ordered ZnS0.4Se0.6 [I-4m2], +1.5% biaxial strain in the (100) plane by PBE -> V/N 22.6 Å^3/atom